Calculations on a Ga atom (neighbours O at 1.87, 1.93, 1.96 and 2.05 Å; H at 1.63 Å; nearest metal Ga at 2.88 Å; 1.63 Å from the defect) at an O vacancy with one H 2.1 Å away (charge -1; as H on metal; the missing O was bonded to 3 Ga; the metals nearest to the vacant site are Ga at 1.5 Å, Ga at 1.7 Å, Ga at 2.5 Å, Ga at 3.5 Å and Zn at 3.5 Å) in amorphous Ga-Zn-O with Ga:Zn = 5:1 with r²SCAN (remark: not checked against measurements; a learned potential made the glass; metals trap two of the electrons; without the cell's charged background, about 0.2 eV higher per unit of positive charge; with the core hole its sign may differ) yield an initial-state Ga 1s binding-energy shift (relative to its element's mean in the defect-free film) of 0.05 eV and an initial-state Ga 1s binding-energy shift (relative to the same atom without the defect) of -0.15 eV.
With r²SCAN, we obtain for a Ga atom (bonded to 5 O; 3.62 Å from the defect) at an O vacancy with one H 3.0 Å away (charge -1; as H on metal; the missing O was bonded to 3 Ga; the metals nearest to the vacant site are Ga at 1.0 Å, Ga at 1.8 Å, Ga at 2.5 Å, Ga at 3.0 Å and Ga at 3.2 Å) in amorphous Ga2O3 (a-Ga2O3) (remark: not checked against measurements; a learned potential made the glass; metals trap two of the electrons; includes a lasting rearrangement of the glass; without the cell's charged background, about 0.2 eV higher per unit of positive charge; with the core hole its sign may differ) an initial-state Ga 1s binding-energy shift (relative to its element's mean in the defect-free film) of -0.02 eV and an initial-state Ga 1s binding-energy shift (relative to the same atom without the defect) of -0.02 eV.